Simulation summary

Calculations on SnSiC2 (P3m1) (at the lattice parameters of PbSiC2) with PBEsol yield a mean distance to the nearest neighbour of 2.017 Å and a mean distance from the Sn site to its 4 nearest neighbours of 2.165 Å.
With PBEsol, we obtain for a sheet of TiSnS2Se2 a mean distance to the nearest neighbour of 2.480 Å, a height between the outermost atoms of 3.650 Å, a lattice constant a of 3.545 Å, a lattice constant b of 6.363 Å and a mean distance from the Sn site to its 6 nearest neighbours of 2.730 Å.
Calculations on Y2BiP3 (P-6m2) (at the lattice parameters of Y2TlP3) with PBEsol yield a mean distance to the nearest neighbour of 2.798 Å and a mean distance from the Bi site to its 6 nearest neighbours of 2.893 Å.
With PBE, we obtain for CoPdSi2 (P21/m) ([100], [010] shear strain component = +2.4%) a mean distance to the nearest neighbour of 2.321 Å, a shortest distance from Pd to its first shell of neighbours of 2.438 Å and a longest distance from Pd to its first shell of neighbours of 2.900 Å.
Calculations on SrSeS (Cc) (at the lattice parameters of BaSeS) with LDA yield a mean distance to the nearest neighbour of 2.565 Å and a mean distance from the Sr site to its 8 nearest neighbours of 3.203 Å.
Calculations on Al4As3PO16 (I-4) (+3% axial strain along [001] at fixed cross-section) with PBE yield a mean distance to the nearest neighbour of 1.680 Å, a shortest distance from Al to its first shell of neighbours of 1.758 Å and a longest distance from Al to its first shell of neighbours of 1.768 Å.
Calculations on indium (In) (I-43d) (-3% (001) biaxial strain, out-of-plane dimension fixed) with r²SCAN yield a mean distance to the nearest neighbour of 3.112 Å, a shortest distance from In to its first shell of neighbours of 3.112 Å and a longest distance from In to its first shell of neighbours of 3.157 Å.
Calculations on HfVS4 (P-3m1) (+2% (0001) biaxial strain, out-of-plane dimension fixed) with PBE+D3(BJ) yield a mean distance to the nearest neighbour of 2.465 Å, a shortest distance from S to its first shell of neighbours of 2.411 Å and a longest distance from S to its first shell of neighbours of 2.517 Å.
With PBE+D3(BJ), we obtain for bismuth selenobromide (BiSeBr) (Pnma) (+1.6% axial strain along [100] at fixed cross-section) a mean distance to the nearest neighbour of 2.860 Å, a shortest distance from Br to its first shell of neighbours of 3.066 Å and a longest distance from Br to its first shell of neighbours of 3.066 Å.
Calculations on VNb2TaO8 (Cmm2) (-1.5% biaxial strain in the (001) plane, other dimensions held) with r²SCAN yield a mean distance to the nearest neighbour of 1.978 Å, a shortest distance from V to its first shell of neighbours of 1.980 Å and a longest distance from V to its first shell of neighbours of 2.067 Å.
Calculations on Ga3Al3N2As4 (P3m1) (on the lattice of In3Al3N2As4) with PBEsol yield a mean distance to the nearest neighbour of 2.261 Å and a mean distance from the Ga site to its first shell of neighbours of 2.348 Å.
Calculations on MnFePtNi9 (P4mm) (-2.4% (110) biaxial strain, out-of-plane dimension fixed) with PBEsol yield a mean distance to the nearest neighbour of 2.421 Å, a shortest distance from Fe to its first shell of neighbours of 2.407 Å and a longest distance from Fe to its first shell of neighbours of 2.499 Å.
Calculations on CdGaAlSe4 (I-4) (at the lattice parameters of ZnGaAlSe4) with r²SCAN yield a mean distance to the nearest neighbour of 2.412 Å and a mean distance from the Cd site to its 4 nearest neighbours of 2.603 Å.
With PBE, we obtain for TiTa2NbAl12 (Pmmm) (+4.5% shear strain between [010] and [001]) a mean distance to the nearest neighbour of 2.716 Å, a shortest distance from Ti to its first shell of neighbours of 2.708 Å and a longest distance from Ti to its first shell of neighbours of 2.958 Å.
Calculations on Ba2YZn4O8 (Cmmm) (at the lattice parameters of Ba2YCu4O8) with PBE yield a mean distance to the nearest neighbour of 2.099 Å and a mean distance from the Zn site to its 4 nearest neighbours of 1.971 Å.
Calculations on CdTiN2 (R-3m) (+1.6% (0001) biaxial strain, out-of-plane dimension fixed) with PBEsol yield a mean distance to the nearest neighbour of 2.189 Å, a shortest distance from N to its first shell of neighbours of 2.109 Å and a longest distance from N to its first shell of neighbours of 2.109 Å.
Calculations on Cd5ZnTe6 (P3m1) (+2.25% (11-20) biaxial strain, out-of-plane dimension fixed) with LDA yield a mean distance to the nearest neighbour of 2.773 Å, a shortest distance from Zn to its first shell of neighbours of 2.657 Å and a longest distance from Zn to its first shell of neighbours of 2.751 Å.
Calculations on zirconium nitride (ZrN) (P63/mmc) (-4.5% (0001) biaxial strain, out-of-plane dimension fixed) with PBEsol yield a mean distance to the nearest neighbour of 2.213 Å, a shortest distance from N to its first shell of neighbours of 2.213 Å and a longest distance from N to its first shell of neighbours of 2.213 Å.
With PBE, we obtain for MgPb4SSe4 (I4mm) (+2.4% (110) biaxial strain, out-of-plane dimension fixed) a mean distance to the nearest neighbour of 2.846 Å, a shortest distance from Pb to its first shell of neighbours of 2.842 Å and a longest distance from Pb to its first shell of neighbours of 3.687 Å.
With PBE, we obtain for GaAlN2 (P3m1) (on the lattice of InAlN2) a mean distance to the nearest neighbour of 2.033 Å and a mean distance from the Ga site to its 4 nearest neighbours of 2.075 Å.
With PBE+D3(BJ), we obtain for Bi3AsSe3Te3 (R3m) (at the lattice parameters of Bi3SbSe3Te3) a mean distance to the nearest neighbour of 2.955 Å and a mean distance from the As site to its 6 nearest neighbours of 2.957 Å.
With PBEsol, we obtain for BaSnZr2O6 (P4/mmm) (at the lattice parameters of PbSnZr2O6) a mean distance to the nearest neighbour of 2.233 Å and a mean distance from the Ba site to its 12 nearest neighbours of 2.934 Å.
Calculations on sinoite (disilicon dinitride oxide) (+3% (001) biaxial strain, out-of-plane dimension fixed) with PBEsol yield a mean distance to the nearest neighbour of 1.691 Å, a shortest distance from O to its first shell of neighbours of 1.657 Å and a longest distance from O to its first shell of neighbours of 1.657 Å.
With PBE, we obtain for rhombohedral BiFeO3 (R3c) (+1.6% uniaxial strain along [0001], other dimensions held) (remark: not the ground state) a mean distance to the nearest neighbour of 2.055 Å, a shortest distance from O to its first shell of neighbours of 1.983 Å and a longest distance from O to its first shell of neighbours of 2.075 Å.
With PBE, we obtain for Ta3Nb3Ru2C4 (P-3m1) (+2% axial strain along [1-100] at fixed cross-section) a mean distance to the nearest neighbour of 2.286 Å, a shortest distance from Ru to its first shell of neighbours of 2.759 Å and a longest distance from Ru to its first shell of neighbours of 3.174 Å.
With PBEsol, we obtain for Ba2TiPbO6 (Fm-3m) (-3.6% (001) biaxial strain, out-of-plane dimension fixed) a mean distance to the nearest neighbour of 2.113 Å, a shortest distance from O to its first shell of neighbours of 1.898 Å and a longest distance from O to its first shell of neighbours of 2.162 Å.
Calculations on Cd3SnSe4 (Cmmm) (at the lattice parameters of Cd3ZnSe4) with PBEsol yield a mean distance to the nearest neighbour of 2.757 Å and a mean distance from the Sn site to its 2 nearest neighbours of 2.831 Å.
Calculations on bismuth selenochloride (BiSeCl) (Pnma) ([010], [001] shear strain component = +2.25%) with PBE+D3(BJ) yield a mean distance to the nearest neighbour of 2.834 Å, a shortest distance from Cl to its first shell of neighbours of 2.932 Å and a longest distance from Cl to its first shell of neighbours of 2.959 Å.
Calculations on cubic STO (+4.5% (001) biaxial strain, out-of-plane dimension fixed) with PBEsol yield a mean distance to the nearest neighbour of 2.157 Å, a shortest distance from Sr to its first shell of neighbours of 2.817 Å and a longest distance from Sr to its first shell of neighbours of 2.879 Å.
Calculations on Co3Ni4Cu (P3m1) (-3% (10-10) biaxial strain, out-of-plane dimension fixed) with PBEsol yield a mean distance to the nearest neighbour of 2.375 Å, a shortest distance from Cu to its first shell of neighbours of 2.383 Å and a longest distance from Cu to its first shell of neighbours of 2.453 Å.
With PBEsol, we obtain for HfCrN2 (P3m1) (at the lattice parameters of HfWN2) a mean distance to the nearest neighbour of 2.002 Å and a mean distance from the Cr site to its 4 nearest neighbours of 1.995 Å.
With PBEsol, we obtain for Cd6S2Se3Te (P31m) (+2.4% axial strain along [0001] at fixed cross-section) a mean distance to the nearest neighbour of 2.610 Å, a shortest distance from Se to its first shell of neighbours of 2.651 Å and a longest distance from Se to its first shell of neighbours of 2.673 Å.